Simulation summary

With r²SCAN+U, we obtain for Mg₃MnO₂(BO₃)₂ (C2/m) an rms displacement u_rms of Mg along [100] at T = 298 K of 0.076 Å, an rms displacement u_rms of Mg along [010] at T = 298 K of 0.070 Å, a root-mean-square displacement of magnesium along the c axis at 298 K of 0.066 Å, an rms displacement u_rms of Mn along [100] at T = 298 K of 0.056 Å, an rms displacement u_rms of Mn along [010] at T = 298 K of 0.055 Å and a root-mean-square displacement of manganese along the c axis at 298 K of 0.051 Å.
Calculations on α-Mg₄B₂S₆O₂₅ with r2SCAN yield a root-mean-square displacement of oxygen along the c axis at 298 K of 0.107 Å and a root mean square atomic displacement (O, ⊥ c, 298 K) of 0.098 Å.